First-principles data

| formula | space group | case | method | result |
|---|---|---|---|---|
| W-Nb-Mo compound W4Nb7Mo | I4/mmm | on the lattice of Ta4Nb7Mo | LDA | DOS within ~0.4 eV of EF 0.868 states/eV per atom |
| Mg2Cd2SSe3 | P3m1 | - | r²SCAN | calculated min. direct gap 1.815 eV |
| Ca2AgCuAs2 | P-6m2 | - | HSE | cell volume per atom 21.5 Å³/atom |
| RbHO | Cmc2_1 | - | LDA | cell volume per atom 14.1 Å³/atom |